DFT results

1. alpha-quartz SiO2 (space group P3221), -1% biaxial strain in the (0001) plane: LAK energy relative to the unstrained structure 1.317 meV per atom, mean in-plane stress σ_∥ (positive = tensile) -1.052 GPa
2. Cl₆CsMg₂Rb (space group P6̄m2, no. 187), -2% (0001) biaxial strain: PBE energy relative to the unstrained structure 2.994 meV per atom, mean in-plane stress σ_∥ (positive = tensile) -0.738 GPa
3. Cd₄SeTe₃ (space group P4̄3m, no. 215), +5.4% shear, axes [001] and [110]: bond-order (force field) energy relative to the unstrained structure 6.302 meV per atom, τ 1.142 GPa
4. tetragonal perovskite O₃PbTi, -0.5% [001] uniaxial strain: PET-MAD-S 1.6 (machine-learned potential) energy relative to the unstrained structure 0.007 meV per atom, uniaxial normal stress (compression negative) -0.058 GPa
5. O₂Ti(B), -1% (001) biaxial strain: Buckingham (force field) energy relative to the unstrained structure 2.946 meV per atom, mean in-plane stress σ_∥ (positive = tensile) -4.036 GPa
6. rutile SnO2 (space group P42/mnm), +2% biaxial strain in the (001) plane, other dimensions held: SevenNet-l3i5 (machine-learned potential) energy relative to the unstrained structure 10.32 meV per atom, mean in-plane stress σ_∥ (positive = tensile) 6.190 GPa
7. AsCaNaO₄ (space group Pnma, no. 62), +3% (001) biaxial strain: PBE (remark: doubtful) energy relative to the unstrained structure 9.063 meV per atom
8. rock-salt BaSe (space group Fm3̄m, no. 225), uniaxially strained by +3.6% along [111], zero transverse strain: PET-OMat-S (machine-learned potential) energy relative to the unstrained structure 8.265 meV per atom, uniaxial normal stress (compression negative) 1.955 GPa
9. Ni2GeSi (space group Pmn21), -1% biaxial strain in the (001) plane: PET-OMat-S (machine-learned potential) energy relative to the unstrained structure 1.725 meV per atom, mean in-plane stress σ_∥ (positive = tensile) -2.180 GPa
10. AlSe₂TaTe₂, ultrathin sheet, uniaxially strained by -1.5% along a shortest lattice vector: SevenNet-l3i5 (machine-learned potential) (remark: doubtful: it relaxed to a cell whose proportions differ from the given one's by over 8%) energy relative to the unstrained structure 0.980 meV per atom, 2D uniaxial stress σ (positive in tension) -0.526 N/m
11. Mo₂S₃Se (space group Pmm2, no. 25), +3.6% (010) biaxial strain: PET-OMat-S+D3(BJ) (machine-learned potential) energy relative to the unstrained structure 34.30 meV per atom, mean in-plane stress σ_∥ (positive = tensile) 8.135 GPa
12. Bi₂O₆Sr (space group P3̄1m, no. 162), +3% [0001] uniaxial strain: PBEsol energy relative to the unstrained structure 2.474 meV per atom, uniaxial normal stress (compression negative) 1.866 GPa
13. SSeW, ultrathin sheet, biaxially strained in plane by -0.75%: PBE energy relative to the unstrained structure 1.813 meV per atom, mean in-plane 2D stress (positive = tensile) -1.235 N/m
14. orthorhombic GeS, +3% (100) biaxial strain: rev-vdW-DF2 energy relative to the unstrained structure 10.37 meV per atom, mean in-plane stress σ_∥ (positive = tensile) 2.474 GPa
15. AlB₂Mn₂ MAB phase, -1.6% [100] uniaxial strain: PET-OMat-S (machine-learned potential) energy relative to the unstrained structure 2.832 meV per atom, uniaxial normal stress (compression negative) -6.325 GPa
16. SnSiO4 (space group C2), -3% biaxial strain in the (001) plane: MACE-MPA-0 (machine-learned potential) energy relative to the unstrained structure 5.598 meV per atom, mean in-plane stress σ_∥ (positive = tensile) -1.584 GPa
17. AgHgAsS3 (space group Cc), -1.5% biaxial strain in the (001) plane: PET-MAD-S 1.6 (machine-learned potential) energy relative to the unstrained structure 1.999 meV per atom, mean in-plane stress σ_∥ (positive = tensile) -0.970 GPa
18. Na₄O₅Te (space group P1̄, no. 2), -3.6% (100) biaxial strain, out-of-plane dimension fixed: PET-OMat-S+D3(BJ) (machine-learned potential) energy relative to the unstrained structure 17.66 meV per atom, mean in-plane stress σ_∥ (positive = tensile) -7.071 GPa
19. AsIn₄P₃ (space group Cm, no. 8), +1% (010) biaxial strain, out-of-plane dimension fixed: GFN1-xTB (tight binding) energy relative to the unstrained structure 2.318 meV per atom, mean in-plane stress σ_∥ (positive = tensile) 1.370 GPa
20. AlInN₂ (space group P3m1, no. 156), +0.5% [0001] uniaxial strain: LDA energy relative to the unstrained structure 0.294 meV per atom, uniaxial normal stress (compression negative) 1.516 GPa
21. LiBO2 (space group P21/c), -2.25% uniaxial strain along [001]: SevenNet-l3i5 (machine-learned potential) (remark: doubtful: it relaxed to a cell whose proportions differ from the given one's by over 8%) energy relative to the unstrained structure 0.669 meV per atom, uniaxial normal stress (compression negative) -0.937 GPa
22. CoPdSi₄ (space group P4/mmm, no. 123), +2.25% (001) biaxial strain, out-of-plane dimension fixed: PET-OMAD-S (machine-learned potential) energy relative to the unstrained structure 13.30 meV per atom, mean in-plane stress σ_∥ (positive = tensile) 6.429 GPa
23. GeO₄Si (space group Cmmm, no. 65), +1% [100] uniaxial strain: PBE energy relative to the unstrained structure 1.049 meV per atom, uniaxial normal stress (compression negative) 4.232 GPa
24. 24R-SiC (space group R3m), +1.5% uniaxial strain along [0001]: LDA energy relative to the unstrained structure 3.840 meV per atom, uniaxial normal stress (compression negative) 8.032 GPa
25. Te (space group Pm3̄m, no. 221), +2% (001) biaxial strain: PET-MAD-S 1.6 (machine-learned potential) energy relative to the unstrained structure 7.596 meV per atom, mean in-plane stress σ_∥ (positive = tensile) 1.788 GPa
26. WMoN2 (space group P3m1), +4.5% shear strain between [1-100] and [11-20]: PET-OMAD-S (machine-learned potential) energy relative to the unstrained structure 10.40 meV per atom, τ 7.822 GPa
27. MoSeTe, sheet, +2.4% biaxial strain in its plane: LDA energy relative to the unstrained structure 13.79 meV per atom, mean in-plane 2D stress (positive = tensile) 2.859 N/m
28. alpha-Cl₂Mg, +2% (0001) biaxial strain: PBEsol+D3(BJ) energy relative to the unstrained structure 3.681 meV per atom, mean in-plane stress σ_∥ (positive = tensile) 1.643 GPa
29. CuInP₄Sn₂ (space group I4̄, no. 82), +3.6% shear, axes [100] and [001]: PBEsol energy relative to the unstrained structure 4.671 meV per atom, τ 1.798 GPa
30. polar orthorhombic O₂Zr, +1% (001) biaxial strain, out-of-plane dimension fixed: PET-OMAD-S (machine-learned potential) energy relative to the unstrained structure 3.476 meV per atom, mean in-plane stress σ_∥ (positive = tensile) 4.824 GPa
31. CuPt-ordered Ga2AsSb (space group R3m), +0.8% biaxial strain in the (11-20) plane: PET-OMat-S (machine-learned potential) energy relative to the unstrained structure 1.251 meV per atom, mean in-plane stress σ_∥ (positive = tensile) 0.887 GPa
32. CdHg₃Se₄ (space group P4̄3m, no. 215), -1.5% (001) biaxial strain, out-of-plane dimension fixed: Stillinger-Weber (force field) energy relative to the unstrained structure 4.660 meV per atom, mean in-plane stress σ_∥ (positive = tensile) -1.823 GPa